Computed values

## InSiTe3, neutral In vacancy in a sheet, 30 atoms/cell
HSEsol results
remark: doubtful: the run may have ended in a false, metastable or unconverged electronic or spin state
electron affinity: 5.59 eV

## Cd2Zn3Se5 [R3m], (11-20) surface, 4.1 Å film
r²SCAN+D3(BJ)-ATM results
electron affinity: 3.46 eV

## monoclinic iron(II) fluoride(110) surface [C2/m], 3.7 Å thick
WC results
remark: not the ground state
electron affinity: 4.86 eV

## Al6PAs5 [C2], (100) surface, 6.0 Å film
HISS results
electron affinity: 4.91 eV

## In3Te2 [R-3m], (11-20) surface, 4.3 Å film
HISS results
remark: doubtful
electron affinity: 4.75 eV

## ferroelectric orthorhombic zirconium dioxide(110) surface, 7.3 Å thick
DFT (LDA) results
electron affinity: 2.67 eV
expt.: ZrO2 (phase not stated): electron affinity = 2.07 eV

## scheelite-type lutetium orthovanadate(101) surface [I41/a], 4.5 Å thick
DFT-r2SCAN results
electron affinity: 3.54 eV

## CsVCl6 [F-43m], (110) surface, 17.7 Å film
HISS results
electron affinity: 6.04 eV

## tetragonal In2SbBi(110) surface [I-42d], 4.7 Å thick
DFT-HSE06 results
electron affinity: 3.48 eV

## monoclinic Pb3Sn2S2Te3(010) surface [Cm], 4.4 Å thick
DFT-PBEsol results
electron affinity: 3.47 eV

## Rb2SnZn2Te4 [C2/m], (010) surface, 6.7 Å film
DFT-HSE06 results
electron affinity: 1.74 eV

## monoclinic Ge6SiC(010) surface [Cm], 3.8 Å thick
DFT-PBEsol results
electron affinity: 4.31 eV

## orthorhombic europium(II) iodide(010) surface [Pbca], 14.8 Å thick
DFT-PBEsol results
electron affinity: 3.29 eV

## rhombohedral CsPbAs(010) surface [R3m], 19.6 Å thick
DFT (LDA) results
electron affinity: 2.64 eV

## monoclinic RbGaP(010) surface [C2/m], 4.0 Å thick
DFT-HSE06 results
electron affinity: 1.23 eV

## ZnO [Pbca], (100) surface, 8.2 Å film
r²SCAN+D4 results
electron affinity: 4.01 eV
expt.: ZnO (wurtzite, P63mc): electron affinity = 4.35 eV

## orthorhombic ordered Ga0.2Al0.8P0.8As0.2(100) surface [Imm2], 5.8 Å thick
r²SCAN+D3(BJ) results
electron affinity: 5.03 eV

## tetragonal Ba3ZnN2O(110) surface [P4/mmm], 14.4 Å thick
HISS results
electron affinity: 1.46 eV

## trigonal Li2HfBr6 [P-31m], two-dimensional crystal, 2L
r²SCAN+rVV10 results
electron affinity: 3.84 eV

## orthorhombic ordered W0.5Mo0.5S1.5Se0.5 [Pmc21], two-dimensional crystal, 2L
HISS+SOC results
remark: doubtful
electron affinity: 4.58 eV

## LiYS2 [I41/amd], (101) surface, 9.7 Å film
HISS results
electron affinity: 3.04 eV

## tetragonal ordered Cd0.6Hg0.4S0.8Se0.2(100) surface [I-4m2], 6.3 Å thick
r²SCAN+D3(BJ) results
electron affinity: 4.30 eV

## LiBeAs [P63mc], (11-20) surface, 9.6 Å film
PBEsol+D3(BJ) results
electron affinity: 3.07 eV

## tetragonal ordered PbSe0.5Te0.5(001) surface [P4/nmm], 12.6 Å thick
DFT-HSE06 results
electron affinity: 3.60 eV

## monoclinic Cu2CdGeSSe3(010) surface [Cm], 16.0 Å thick
DFT-HSE06 results
electron affinity: 4.48 eV

## Cu2MoSe4, two-dimensional crystal
rSCAN results
electron affinity: 4.44 eV

## monoclinic tungsten(VI) dichloride dioxide [Cc], two-dimensional crystal, 1 layer thick
r²SCAN+rVV10 results
electron affinity: 5.85 eV

## tetragonal RbGdTe4(100) surface [P4/nbm], 6.8 Å thick
DFT-PBEsol results
electron affinity: 4.03 eV

## monoclinic Li3AlGa2O6(010) surface [Cm], 13.8 Å thick
DFT (LDA) results
electron affinity: 4.56 eV

## tetragonal Sr2IrNiO6(100) surface [I4/m], 5.5 Å thick
DFT-HSE06 results
electron affinity: 4.36 eV

## Pb5SnS4Se2 [P-3m1], (10-10) surface, 7.3 Å film
WC results
electron affinity: 4.05 eV

## MgPbS2 [R-3m], (11-20) surface, 7.8 Å film
DFT-HSE06 results
electron affinity: 2.84 eV